Calculated properties

| compound | space group | case | theory | mean atomic volume [Å³/atom] |
|---|---|---|---|---|
| tetragonal NaTi2CP | P4mm, no. 99 | - | rSCAN | 19 |
| rhombohedral ordered Sc0.5Al0.5N | R-3m, no. 166 | +0.5% biaxial strain in the (10-10) plane | rev-vdW-DF2 | 10 |
| hexagonal InY6Li | P-6m2, no. 187 | - | PBE | 29 |
| cubic Sr2WMoO6 | Fm-3m, no. 225 | - | SevenNet-l3i5 (machine-learned potential) | 14 |
| hexagonal ordered Zr0.5Hf0.5S2 | P-6m2, no. 187 | - | PBE+D3(BJ) | 21 |
| cubic YSc3Ni4Sb4 | P-43m, no. 215 | at 12 GPa | r2SCAN | 18 |
| trigonal Ga3B3N5Sb | P3m1, no. 156 | - | PBE+D3(BJ) | 11 |
| tetragonal RuCoPtSi6 | I4mm, no. 107 | - | MACE-MPA-0 (machine-learned potential) | 15 |
| trigonal AuInS2 | P3m1, no. 156 | - | PET-MAD-S 1.6 (machine-learned potential) | 24 |
| orthorhombic PdAuSn8 | C222, no. 21 | -0.75% biaxial strain in the (001) plane | PET-MAD-S 1.6 (machine-learned potential) | 25 |
| tetragonal RuNiAl2 | P4/mmm, no. 123 | -0.8% uniaxial strain along [001] | PW91 | 13 |
| hexagonal RuSi2 | P6/mmm, no. 191 | - | PBEsol | 13 |